Computed values

Q: What does HSE06 + Boltzmann transport with a constant mean free path give for Li₂CuP in P6₃/mmc, #194 (crystal structure from r2SCAN) (remark: not checked against measurements)?
A: The three-axis-averaged transverse orbital Δρ/ρ(0) at Bℓ = 100 T nm (ℓ the mean free path) is 3.5 %, the three-axis-averaged transverse orbital Δρ/ρ(0) at Bℓ = 1000 T nm (ℓ the mean free path) is 84 %, the orbital LMR at B × MFP = 100 T nm (mean of three axes) is 0.18 % and the orbital LMR at B × MFP = 1000 T nm (mean of three axes) is 3.1 %.

Task: estimate the PBEsol + Boltzmann transport with a constant mean free path result for AuTe₂I in Pmma, #51 (r2SCAN-relaxed structure, b < c < a) (remark: not checked against measurements; without dispersion, so weakly bound layers or chains may lie too far apart; its Fermi surface is small, so slight doping could change this greatly).
Answer: three-axis-averaged transverse orbital Δρ/ρ(0) at Bℓ = 100 T nm (ℓ the mean free path) 2.4 %, three-axis-averaged transverse orbital Δρ/ρ(0) at Bℓ = 1000 T nm (ℓ the mean free path) 140 %, orbital LMR at B × MFP = 100 T nm (mean of three axes) 0.24 % and orbital LMR at B × MFP = 1000 T nm (mean of three axes) 2.8 %

Task: estimate the HSE06 + Boltzmann transport with a constant mean free path result for TiP in P63/mmc (r2SCAN structure) (remark: not checked against measurements).
Answer: three-axis-averaged transverse orbital Δρ/ρ(0) at Bℓ = 100 T nm (ℓ the mean free path) 2.4 %, three-axis-averaged transverse orbital Δρ/ρ(0) at Bℓ = 1000 T nm (ℓ the mean free path) 58 %, orbital LMR at B × MFP = 100 T nm (mean of three axes) 1.3 % and orbital LMR at B × MFP = 1000 T nm (mean of three axes) 21 %

Task: estimate the PBEsol + Boltzmann transport with a constant mean free path result for Pd₂In₃ in P-3m1, #164 (crystal structure from r2SCAN) (remark: not checked against measurements).
Answer: three-axis-averaged transverse orbital Δρ/ρ(0) at Bℓ = 100 T nm (ℓ the mean free path) 1.1 %, three-axis-averaged transverse orbital Δρ/ρ(0) at Bℓ = 1000 T nm (ℓ the mean free path) 35 %, orbital LMR at B × MFP = 100 T nm (mean of three axes) 0.52 % and orbital LMR at B × MFP = 1000 T nm (mean of three axes) 12 %